## amorphous In-Ga oxide (In:Ga = 1:2), O atom (bonded to 2 In and 1 Ga; 3.10 Å from the defect) (the lower in coupling of 2 such) at an O vacancy holding one H (charge -1; as H on metal; the missing O was bonded to 1 In and 2 Ga; nearest metals Ga at 1.8 Å, In at 2.1 Å, Ga at 2.4 Å, In at 3.0 Å and Ga at 3.6 Å)
r2SCAN results
remark: such values missed their lab check; a learned potential made the glass; it may ionize in a larger cell; metals trap two of the electrons, and in HSE06 such forms are almost never as stable as charge +1
electric quadrupole coupling constant C_Q of the O-17 nucleus: 5.13 MHz
η_Q: 0.30

## a-In-Zn-O (cation ratio In:Zn = 1:2), O atom (bonded to 1 In and 3 Zn; 2.90 Å from the defect) (the lower in coupling of 2 such) at an O vacancy holding two H (charge +2; as one H on metal and a hydroxyl; the missing O was bonded to 1 In and 3 Zn; nearest metals Zn at 1.9 Å, Zn at 2.0 Å, In at 2.2 Å, Zn at 2.2 Å and Zn at 2.8 Å)
HSE06 on r2SCAN geometries results
remark: such values missed their lab check; a learned potential made the glass; the sign means little, as η is near 1
electric quadrupole coupling constant C_Q of the O-17 nucleus: -1.61 MHz

## a-In-Ga-O (cation ratio In:Ga = 1:5), O atom (bonded to 3 Ga; to 1 In and 3 Ga without the defect; 3.93 Å from the defect) at an O vacancy (charge 0; the missing O was bonded to 1 In and 2 Ga; nearest metals In at 1.4 Å, Ga at 1.5 Å, Ga at 2.5 Å, In at 3.4 Å and Ga at 3.6 Å)
HSE06 on r2SCAN geometries results
remark: such values missed their lab check; a learned potential made the glass
electric quadrupole coupling constant C_Q of the O-17 nucleus: 5.77 MHz

## amorphous Ga-Zn oxide (Ga:Zn = 2:1), O atom (bonded to 1 Ga and 2 Zn; 2.66 Å from the defect) at an O vacancy holding one H (charge +1; as H on metal; the missing O was bonded to 2 Ga and 1 Zn; nearest metals Ga at 1.6 Å, Zn at 2.4 Å, Ga at 2.4 Å, Ga at 3.1 Å and Ga at 3.1 Å)
HSE06 on r2SCAN geometries results
remark: such values missed their lab check; a learned potential made the glass
electric quadrupole coupling constant C_Q of the O-17 nucleus: 4.42 MHz

## a-In–Ga–Zn–O with cation ratio In:Ga:Zn = 1:3:6, O atom (bonded to 1 In, 1 Ga and 2 Zn; 2.89 Å from the defect) at interstitial H (charge -1; as a hydroxyl; nearest metals Zn at 2.3 Å, Zn at 2.3 Å, Zn at 2.6 Å, Zn at 2.7 Å and In at 2.8 Å)
LAK on r2SCAN geometries results
remark: such values missed their lab check; a learned potential made the glass; metals trap two of the electrons, and in HSE06 such forms are almost never as stable as charge +1
electric quadrupole coupling constant C_Q of the O-17 nucleus: 3.89 MHz

## amorphous In-Zn oxide (In:Zn = 1:5), O atom (bonded to 4 Zn; 3.01 Å from the defect) at interstitial H (charge -1; as H on metal; nearest metals Zn at 1.6 Å, Zn at 1.7 Å, Zn at 2.9 Å, Zn at 3.2 Å and Zn at 3.2 Å)
HSE06 on r2SCAN geometries results
remark: such values missed their lab check; a learned potential made the glass; usually not the lowest form at this charge; includes a lasting rearrangement of the glass
electric quadrupole coupling constant C_Q of the O-17 nucleus: 1.59 MHz

## a-In-Zn-O (cation ratio In:Zn = 1:1), O atom (bonded to 2 In and 2 Zn; 3.10 Å from the defect) at an O vacancy holding one H (charge +1; as H on metal; the missing O was bonded to 2 In and 2 Zn; nearest metals Zn at 1.9 Å, In at 2.1 Å, In at 2.2 Å, Zn at 2.3 Å and Zn at 3.0 Å)
HSE06 on r2SCAN geometries results
remark: such values missed their lab check; a learned potential made the glass
electric quadrupole coupling constant C_Q of the O-17 nucleus: 1.92 MHz

## a-Ga-Zn-O (cation ratio Ga:Zn = 1:5), O atom (bonded to 1 Ga and 3 Zn at 1.87 to 2.20 Å), pristine structure from quench run 3
r2SCAN results
remark: such values missed their lab check; a learned potential made the glass
electric quadrupole coupling constant C_Q of the O-17 nucleus: 2.85 MHz
η_Q: 0.41